- IGZO in R3m, rhombohedral, barium at the indium position, ordered host, 1×10²⁰ defects per cm³ in charge state -1, at 300 K, within the RTA, excluding free-carrier scattering: PBEsol (partly with r²SCAN force constants) + T-matrix and Boltzmann transport (remark: the same calculation in r2SCAN missed its lab check on dopants that give free carriers; the defect's scattering is probably a little low; the real, disordered material conducts heat much less well) phonon frequency f_50 at 50% of the accumulated κ$_{ph}$ 1.6 THz, mean free path below which phonons carry 50% of the heat 130 nm
- wurtzite AlN in P63mc, Si on N's site, charge +1, 2 unpaired electrons, no free-carrier scattering, 1e20 defects/cm³, 300 K, relaxation-time approximation: r²SCAN + T-matrix and Boltzmann transport (remark: this method missed its lab check on dopants that give free carriers; the defect's scattering is probably a little low; leaves out scattering by the defect's spin or reorientation) phonon frequency f_50 at 50% of the accumulated κ$_{ph}$ 5.8 THz, mean free path below which phonons carry 50% of the heat 70 nm
- 3C-SiC in F-43m, Li on Si's site, charge -1, 2 unpaired electrons, no free-carrier scattering, 1e20 defects/cm³, 300 K, relaxation-time approximation: PBEsol (partly with r²SCAN force constants) + T-matrix and Boltzmann transport (remark: the same calculation in r2SCAN missed its lab check on dopants that give free carriers; the defect's scattering is probably a little low; leaves out scattering by the defect's spin or reorientation; may not be converged in the phonon mesh; rough, as its electronic state depends on the k-points; sensitive to a small gap between the defect's levels) phonon frequency f_50 at 50% of the accumulated κ$_{ph}$ 2.9 THz, mean free path below which phonons carry 50% of the heat 890 nm
- rutile SnO2 in P42/mnm, S on O's site, neutral, 1e20 defects/cm³, 300 K, relaxation-time approximation: r²SCAN + T-matrix and Boltzmann transport (remark: this method missed its lab check) phonon frequency f_50 at 50% of the accumulated κ$_{ph}$ 2.6 THz, mean free path below which phonons carry 50% of the heat 74 nm
- α-aluminum(III) oxide in R-3c, rhombohedral, arsenic at the oxygen position, charge 0, 1 unpaired e⁻, defect conc. 1E20/cm³, temp. 300 K, BTE-RTA: PBEsol (partly with r²SCAN force constants) + T-matrix and Boltzmann transport (remark: the same calculation in r2SCAN missed its lab check; leaves out scattering by the defect's spin or reorientation) phonon frequency f_50 at 50% of the accumulated κ$_{ph}$ 4.1 THz, mean free path below which phonons carry 50% of the heat 36 nm
- bixbyite In2O3 in Ia-3, P on O's site, charge +3, P relaxed off the site, like an interstitial beside a vacancy, no free-carrier scattering, 1e20 defects/cm³, 300 K, relaxation-time approximation: r²SCAN + T-matrix and Boltzmann transport (remark: this method missed its lab check on dopants that give free carriers; the defect's scattering is probably a little low) phonon frequency f_50 at 50% of the accumulated κ$_{ph}$ 1.2 THz, mean free path below which phonons carry 50% of the heat 140 nm
- monoclinic hafnium(IV) oxide in P2$_{1}$/c, monoclinic, magnesium at the hafnium position, defect charge +1, spin moment 1 μ$_{B}$, 1×10²⁰ defects per cm³, 300 K, BTE-RTA, phonon-electron scattering not included: PBEsol (partly with r²SCAN force constants) + T-matrix and Boltzmann transport (remark: the same calculation in r2SCAN missed its lab check on dopants that give free carriers; the defect's scattering is probably a little low; leaves out scattering by the defect's spin or reorientation; the host's anharmonic force constants fit less well than usual; rough, as a distortion around the defect is nearly unstable) phonon frequency f_50 at 50% of the accumulated κ$_{ph}$ 2.4 THz, mean free path below which phonons carry 50% of the heat 15 nm
- zinc-blende GaSb in F-43m, vacancy on Ga's site, charge -3, no free-carrier scattering, 1e20 defects/cm³, 300 K, relaxation-time approximation: PBEsol (partly with r²SCAN force constants) + T-matrix and Boltzmann transport (remark: the same calculation in r2SCAN missed its lab check on dopants that give free carriers; the defect's scattering is probably a little low; from a small supercell, whose images affect the defect strongly; the host's gap nearly or wholly closes in this functional; a lower structure may have been missed; this charge state may not be the stable one) phonon frequency f_50 at 50% of the accumulated κ$_{ph}$ 0.77 THz, mean free path below which phonons carry 50% of the heat 300 nm
- zinc blende boron monophosphide in F-43m, cubic, sodium at the boron position, charge state +1, 1 unpaired electron, off-center Na, free-carrier scattering neglected, defect concentration 1×10²⁰ cm⁻³, T = 300 K, RTA: r²SCAN + T-matrix and Boltzmann transport (remark: this method missed its lab check on dopants that give free carriers; leaves out scattering by the defect's spin or reorientation; rough, as its spin state depends on the k-points; rough, as an atom is too loosely held to be harmonic; its structure depends on the supercell's size) phonon frequency f_50 at 50% of the accumulated κ$_{ph}$ 5.3 THz, mean free path below which phonons carry 50% of the heat 140 nm
- indium monophosphide, aluminum interstitial, defect charge +2, spin moment 1 μ$_{B}$, 1×10²⁰ defects per cm³, 300 K, BTE-RTA, phonon-electron scattering not included: r²SCAN + T-matrix and Boltzmann transport (remark: this method missed its lab check on dopants that give free carriers; the defect's scattering is probably a little low; leaves out scattering by the defect's spin or reorientation) phonon frequency f_50 at 50% of the accumulated κ$_{ph}$ 1.1 THz, mean free path below which phonons carry 50% of the heat 700 nm